Task: estimate the r²SCAN+rVV10 result for the reaction Mo(PhEt)2 → Mo(PhEt)* + PhEt (Mo(PhEt)2 = bis(ethylbenzene)molybdenum) on bare amorphous Al2O3 substrate (simulation cell cross-section 1.11 nm²) (remark: this method missed its lab check on barriers; a lower path may exist; from a constrained structure, not a true saddle; one patch of a glass that a learned potential made).
Answer: transition-state energy relative to the separated reactants -0.41 eV

Task: estimate the optB88-vdW//r²SCAN+rVV10 result for the reaction RuO4 → RuO4* (between the inhibitors) at a full inhibitor layer of butyltrihydroxysilane (bound by Si(nBu)(OH)3 → SiC4H11O3* + ½ H2; 5.4 per nm²), less one molecule per cell, on bare (111) face of copper (simulation cell cross-section 1.48 nm²) (remark: not checked against measurements; the inhibitors move aside, over an unknown barrier; the reference layer relaxed to a lower form; the top may be a constrained point on the way into the layer).
Answer: transition-state energy relative to the separated reactants -0.15 eV and activation barrier from the adsorbed state 0.73 eV

Q: What does r²SCAN+rVV10 give for the reaction O-H* + HfCl4 → O-HfCl3* + HCl at a full inhibitor layer of ethanol (bound by EtOH + OH* → C2H5O* + H2O; 3.4 per nm²), less one molecule per cell, on a-MoO3 surface (4.1 OH nm⁻²) representing the native oxide of molybdenum (simulation cell cross-section 1.46 nm²) (remark: not checked against measurements; from a constrained structure, not a true saddle; one patch of a glass that a learned potential made; the products lie above the transition state)?
A: The transition-state energy relative to the separated reactants is -0.68 eV and the transition-state destabilization by the inhibitor (positive if raised), inhibited minus uninhibited surface at their respective best sites is 0.00 eV.

Task: estimate the r²SCAN+rVV10 result for the reaction Ru(tmm)(CO)3 → C7H5O3Ru* + H* (by C-H scission; Ru(tmm)(CO)3 = tricarbonyl(trimethylenemethane)ruthenium) at a full inhibitor layer of 1,2-ethanedithiol (bound by ethanedithiol → C2H5S2* + ½ H2; 3.2 per nm²) on bare (0001) face of ruthenium (simulation cell cross-section 1.57 nm²) (remark: not checked against measurements).
Answer: transition-state energy relative to the separated reactants 0.72 eV, activation barrier from the adsorbed state 1.20 eV, transition-state destabilization by the inhibitor (positive if raised), inhibited minus uninhibited surface at their respective best sites 4.35 eV and ΔE, separated reactants → adsorbed products 0.22 eV

Q: What does HSE06-D3(BJ)//r²SCAN+rVV10 give for the reaction [C2H3O2]* + Hf(NO3)4 → NO3* + [C2H3O2]Hf(NO3)3* at a full inhibitor layer of acetic acid (bound by AcOH + OH* → C2H3O2* + H2O; 6.7 per nm²), less one molecule per cell, on amorphous HfO2 with 6.7 OH per 100 Å² of surface (simulation cell cross-section 1.19 nm²) (remark: not checked against measurements; from a constrained structure, not a true saddle; one patch of a glass that a learned potential made)?
A: The transition-state energy relative to the separated reactants is 0.35 eV and the activation barrier from the adsorbed state is 1.87 eV.

Task: estimate the rev-vdW-DF2//r²SCAN+rVV10 result for the reaction O-H* + RuCpEt(CO)2 → O-Ru(C5H5)(CO)2* + C2H6 (RuCpEt(CO)2 = dicarbonyl(cyclopentadienyl)(ethyl)ruthenium) at a full inhibitor layer of bis(dimethylamino)dimethylsilane (bound by SiMe2(NMe2)2 + H* → SiC4H12N* + C2H7N; 2.1 per nm²), less one molecule per cell, on amorphous SiO2 with 4.1 OH per 100 Å² of surface (simulation cell cross-section 1.45 nm²) (remark: not checked against measurements; one patch of a glass that a learned potential made; the reference layer relaxed to a lower form; the slab has a lower form).
Answer: transition-state energy relative to the separated reactants 1.22 eV, activation barrier from the adsorbed state 1.94 eV, transition-state destabilization by the inhibitor (positive if raised), inhibited minus uninhibited surface at their respective best sites 1.08 eV, ΔE, separated reactants → adsorbed products -0.47 eV and overall energy change of reaction from isolated reactants to isolated products -0.23 eV

Task: estimate the r²SCAN+rVV10 result for the reaction [C6H5N]H* + MoO2(acac)2 → [C6H5N]MoO2(acac)* + Hacac (MoO2(acac)2 = bis(acetylacetonato)dioxomolybdenum) at a full inhibitor layer of aniline (bound by aniline → C6H6N* + ½ H2; 4.5 per nm²), less one molecule per cell, on bare TiN(100) (1.78 nm² cell) (remark: not checked against measurements; its electronic state is in doubt; the top may be a constrained point on the way into the layer).
Answer: transition-state energy relative to the separated reactants -0.50 eV

Task: estimate the optB88-vdW//r²SCAN+rVV10 result for the reaction N-H* + MoO2Cl2 → N-MoO2Cl* + HCl at a full inhibitor layer of butanethiol (bound by BuSH + NH2* → C4H9S* + NH3; 3.4 per nm²), less one molecule per cell, on Si(100)-(2×1) surface with one NH2 and one H per dimer and all NH2 groups aligned on one side of the row (simulation cell cross-section 1.18 nm²) (remark: not checked against measurements; an unconfirmed saddle).
Answer: transition-state energy relative to the separated reactants 0.01 eV, activation barrier from the adsorbed state 1.27 eV and transition-state destabilization by the inhibitor (positive if raised), inhibited minus uninhibited surface at their respective best sites 0.71 eV